Computed values

formula; space group; theory; remark; ΔE (vs. Immm phase) [meV atom⁻¹]
orthorhombic lanthanum oxide LaO₂; Amm2; AM05; doubtful: it includes the strain energy of another functional's geometry; 0.67
orthorhombic calcium oxide CaO₂; Cmcm; r2SCAN+rVV10; doubtful: it includes the strain energy of another functional's geometry; 58.82